First-principles data

Task: estimate the r²SCAN+rVV10 with HSE06 band edges result for substitutional lanthanum on the strontium site in Al2Sr3As4 in C2/c (crystallographic site 4e, x/a = 0, y/b = 0.1, z/c = 0.25).
Answer: unpaired electrons (charge +1) 0.00 and unpaired electrons (charge 0) 1